DFT results

metal–ferroelectric–metal stack (P4mm PbZr0.5Ti0.5O3 (001) film, IrAl (001) electrodes with Ir termination, short-circuited), 17 cation planes thick, ending in PbO, ordered alloy, CsCl-type IrAl strained to fit the film, abrupt single-domain model, planes counted from the interface that the polarization points away from / r2SCAN+rVV10 (remark: not checked against measurements; the electrode is strained by up to 5.7%) / local cation–anion polar displacement normal to the interface at cation plane 13 0.49 Å / local cation–anion polar displacement normal to the interface at cation plane 14 0.37 Å / local cation–anion polar displacement normal to the interface at cation plane 15 0.48 Å / local cation–anion polar displacement normal to the interface at cation plane 16 0.39 Å / local cation–anion polar displacement normal to the interface at cation plane 17 0.33 Å
metal–ferroelectric–metal stack (P4mm KNbO3 (001) film, RuAl (001) electrodes with Ru termination, short-circuited), 16 cation planes thick, ending in NbO2 below and KO above, CsCl-type RuAl strained to fit the film, abrupt single-domain model, polarized toward the top interface, planes counted from the interface that the polarization points away from / r2SCAN+rVV10 (remark: not checked against measurements; the electrode is strained by up to 5.8%) / local cation–anion polar displacement normal to the interface at cation plane 13 0.11 Å / local cation–anion polar displacement normal to the interface at cation plane 14 0.04 Å / local cation–anion polar displacement normal to the interface at cation plane 15 0.11 Å / local cation–anion polar displacement normal to the interface at cation plane 16 -0.22 Å
a shorted capacitor of tetragonal (P4mm) PbTiO3 (001) between Fe(001) electrodes, 17 cation planes thick, ending in PbO, bcc Fe strained to fit the film, abrupt single-domain model, planes counted from the interface that the polarization points away from / r2SCAN+rVV10 (remark: not checked against measurements) / local cation–anion polar displacement normal to the interface at cation plane 13 0.40 Å / local cation–anion polar displacement normal to the interface at cation plane 14 0.31 Å / local cation–anion polar displacement normal to the interface at cation plane 15 0.38 Å / local cation–anion polar displacement normal to the interface at cation plane 16 0.33 Å / local cation–anion polar displacement normal to the interface at cation plane 17 0.19 Å
short-circuited Ag(001)/PbTiO3(001)/Ag(001) capacitor with a tetragonal P4mm film, 16 cation planes thick, ending in TiO2 below and PbO above, fcc Ag strained to fit the film, abrupt single-domain model, polarized toward the top interface, reached by spontaneous reversal from the opposite polarity, planes counted from the interface that the polarization points away from / r2SCAN+rVV10 (remark: not checked against measurements; the electrode is strained by up to 5.0%) / local cation–anion polar displacement normal to the interface at cation plane 13 0.27 Å / local cation–anion polar displacement normal to the interface at cation plane 14 0.36 Å / local cation–anion polar displacement normal to the interface at cation plane 15 0.27 Å / local cation–anion polar displacement normal to the interface at cation plane 16 0.36 Å